First-principles data

vdW-DF-C09 predicts that TlBiSe2 (#166) has a volume of 29.4 Å³ per atom.